Computed values

Mg2CdTe3 (space group P42/mmc); r2SCAN+rVV10; net magnetic moment 0.00 μB/atom
AlRhCa (space group Pnma); r²SCAN; net magnetic moment 0.00 μB/atom
CdY2Se4 (space group Cmc21); r2SCAN+rVV10; net magnetic moment 0.00 μB/atom
Ga6Te5Se (space group Cmc21); r2SCAN+rVV10; net magnetic moment 0.00 μB/atom
ordered W1.5Mo1.5Al (space group R32); r²SCAN; net magnetic moment 0.00 μB/atom
Cs4NbAsS3 (space group P1); HSE06+D3; net magnetic moment 0.00 μB/atom
Co2AcSi2 (space group Pnma); r²SCAN; net magnetic moment 0.00 μB/atom
W2In3Se7 (space group P-6); r²SCAN; net magnetic moment 0.00 μB/atom